Simulation summary

single W adatom on monolayer WSe2 under 1.5% of biaxial tension by rev-vdW-DF2 (remark: the same calculation in r2SCAN+rVV10 missed its lab check on metal adatoms; a closer site of lower spin may have been missed; the adatom is metastable, as it's lower once it enters or rearranges the surface) → adsorption energy from the free atom (negative if bound) -1.414 eV